Simulation summary

Mg<sub>3</sub>Cd<sub>5</sub>Te<sub>8</sub> (Pm), neutral Mg vacancy (site 1 of 3), 32 atoms/cell | r2SCAN | net spin moment of the cell 2 μB | largest spin moment on one atom 0.344 μB
(11-20) Mg<sub>2</sub>Cd<sub>3</sub>Te<sub>5</sub> surface (R3m), thickness t = 4.6 Å | r2SCAN | ionization energy 5.9 eV
InGa<sub>3</sub>TeSe<sub>3</sub> (P1), P-on-Se substitution (site 6 of 6), 1 of 12 replaced | r²SCAN+D3(BJ) (remark: doubtful: the moment doesn't fit the electron count, so bands are partly filled on this k-mesh) | net spin moment of the cell 0.557 μB | largest spin moment on one atom 0.061 μB
Hf<sub>3</sub>N (R-3c) | PBEsol | energy of formation -1.0 eV/atom